Computed values

crystal & space group & case & method & remark & result \\
\hline
O vacancy with added H and F near the interface of orthorhombic Hf0.5Zr0.5O2(100) on amorphous SiO2 & - & in orthorhombic Hf$_{0.5}$Zr$_{0.5}$O$_2$, 0.3 Å from interface 1 & HSE06 & one site in one model; this method missed its lab check & isotropic Zr-91 hyperfine coupling of the atom with the most spin (charge state -1) 85.9 MHz \\
cubic O$_3$Y$_2$ & Ia$\bar{3}$ & vacancy-Ge pair ($\mathrm{Vac_{O}}$–$\mathrm{Ge_{Y}}$), charge -2, spin 1/2, on the Y site with 6 O at a mean 2.28 Å, about C1 symmetry, nucleus: O with 3 Y at 2.15 to 2.23 Å, 3.29 Å from the atom with the most spin & HSE06 & - & net p spin on the atom (in its PAW sphere) 0.019 electrons \\
SeZn & - & native Se interstitial ($\mathrm{Se_{i}}$), spin-polarized, total moment 1 μB at charge state +1 and 0 μB at charge state 0 & r2SCAN & - & mass-weighted displacement ΔQ between the charge states (+1/0) 3.78 amu^½ Å; largest displacement of an atom between the charge states (+1/0) 0.28 Å \\
4H-CSi & P6$_3$mc & defect pair of vanadium replacing Si and Al replacing Si, 4H polytype, charge -1, spin 1/2, on the hexagonal site of Si and the quasi-cubic site of Si, about Cs symmetry, nucleus: C with 2 Si at 1.84 Å, 1 V at 1.92 Å and 1 Al at 2.00 Å, 1.92 Å from the atom with the most spin & PBEsol on HSE06 geometries & - & isotropic ¹³C hyperfine coupling a -17.5 MHz; axial ¹³C hyperfine coupling b (A∥ = a + 2b) -2.12 MHz; net spin on the atom (in its Voronoi cell) -0.014 electrons \\
amorphous In-Zn oxide (In:Zn = 2:1) & - & O atom (bonded to 2 In and 1 Zn; to 2 In and 2 Zn without the defect; 2.15 Å from the defect) at an O vacancy (charge +2; the missing O was bonded to 4 In; nearest metals In at 2.4 Å, In at 2.4 Å, In at 2.7 Å, In at 2.9 Å and Zn at 3.6 Å) & r2SCAN & not checked against measurements; a learned potential made the glass; without the cell's charged background, about 0.2 eV higher per unit of positive charge; with the core hole its sign may differ & initial-state O 1s binding-energy shift (relative to its element's mean in the defect-free film) 0.24 eV; initial-state O 1s binding-energy shift (relative to the same atom without the defect) 0.51 eV \\
a rearranged form of bare C54-TiSi2(001), after adsorbing 7.7 S per nm² & - & 1.57 nm² cell & r2SCAN+rVV10 & a rebuilt layer, which a real surface needn't reach & work function 4.65 eV; change in work function from the unmodified surface 0.14 eV \\
SiO2 on Si0.75Ge0.25(110) strained to Si & - & Si dangling bond (backed by three Si, a centre of the Pb family) near the interface, 0.7 Å into the Si0.75Ge0.25 from interface 2, total charge 0, reaction: Si-H + H′2 → Si-H′ + HH′ & r2SCAN & one path at one site in one model; only H's modes are counted; the same calculation in HSE06 missed its lab check & zero-point correction to the forward barrier (with hydrogen) -0.054 eV; zero-point correction to the forward barrier (with deuterium) -0.038 eV; zero-point correction to the reverse barrier (with hydrogen) -0.057 eV; zero-point correction to the reverse barrier (with deuterium) -0.040 eV; zero-point correction to the reaction energy (with hydrogen) 0.003 eV; zero-point correction to the reaction energy (with deuterium) 0.002 eV \\
clean Mo(110) & - & band of the antisymmetric deformation of CH3 bonded to three Mo (the higher in wavenumber of 2 such; one mode per cell) at the reacting site after the step AlMe2(OiPr) → AlMe(OiPr)* + Me*, supercell cross-section 1.1 nm² & rev-vdW-DF2 & such values missed their lab check in r2SCAN+rVV10; the product may have lower forms & harmonic wavenumber 1303 cm-1 \\
zircon (O$_4$SiZr) & - & N-N pair ($\mathrm{N_{O}}$–$\mathrm{N_{O}}$), charge -1, spin 1/2, about C1 symmetry, nucleus: Zr with 2 N at 2.04 to 2.26 Å and 6 O at 2.17 to 2.38 Å, 2.26 Å from the atom with the most spin & PBEsol on HSE06 geometries & this charge is never the stable one & quadrupole coupling eQVzz/h of ⁹¹Zr -42.5 MHz; net spin on the atom (in its Voronoi cell) -0.017 electrons \\
amorphous In-Ga-Zn oxide (In:Ga:Zn = 3:2:1) & - & O atom (bonded to 3 In, 1 Ga and 1 Zn; 3.91 Å from the defect) at interstitial H (charge +1; as a hydroxyl; nearest metals Zn at 2.3 Å, Ga at 2.4 Å, In at 2.6 Å, Ga at 3.0 Å and In at 3.0 Å) & LAK on r2SCAN geometries & such values missed their lab check; a learned potential made the glass & quadrupole coupling C_Q of ¹⁷O -2.72 MHz \\
interstitial H in amorphous In2O3 (in cells of 150 atoms) & - & mean across sites & HSE06 (relaxed in HSE06) & a learned potential made the glass; not checked against measurements; the RPA puts such levels lower in energy & transition level below conduction band (+1/-1, counting only the hydride at -1) -1.52 eV \\
product adduct in the gas-phase ligand-exchange reaction of WCl$_5$ with GeH$_4$ to give WHCl$_4$ and GeH$_3$Cl & - & S = 1/2 & PBE0-D3(BJ)//ωB97X-D3(BJ) & not checked against measurements; strong spin-orbit coupling is left out & enthalpy at 298 K relative to the separated reactants -5.6 kJ/mol \\
InP & F-43m & O on P's site at the P core of the 30° Shockley partial, Burgers vector 1/6⟨112⟩, line along ⟨110⟩, glide plane (111), core structure: glide set, with its core atoms paired along the line, one defect per 16.7 Å of line & r2SCAN & this method missed its lab check in Si; includes the potential of a charged line, which depends on the cell & binding energy to the dislocation (positive if they attract, Fermi level 0.49 eV above the valence band) 0.98 eV; binding energy to the dislocation (positive if they attract, Fermi level 0.99 eV above the valence band) 1.85 eV \\
elementary step H$_2$O(ads) + O(ads) → 2 OH(ads) on Rh(111) precovered with 11.9 O atoms/nm² & - & cell cross-section 1.01 nm^2 & rev-vdW-DF2 & not checked against measurements & reaction energy (each species adsorbed separately) 0.73 eV \\
single Ag adatom on the Ir(110) surface & - & - & transition-state theory on PBEsol & the same calculation in r2SCAN+rVV10 missed its lab check on barriers; the prefactor is assumed, and may be tenfold off & rate per path of exchange with a surface atom (25 °C) 4.5e-13 s⁻¹; rate per path of exchange with a surface atom (100 °C) 4.1e-08 s⁻¹; rate per path of exchange with a surface atom (250 °C) 0.018 s⁻¹; rate per path of exchange with a surface atom (400 °C) 25 s⁻¹ \\
splitting of surface-bound CH$_2$CHCH$_2$ into surface-bound CH$_2$CHCH and H on the Al/Rh-terminated (110) face of RhAl already carrying 4.0 Al(CH$_3$) adsorbates per square nanometer & - & cell cross-section 1.01 nm^2 & optB88-vdW//rev-vdW-DF2 & not checked against measurements & reaction energy (each species adsorbed separately) 0.59 eV \\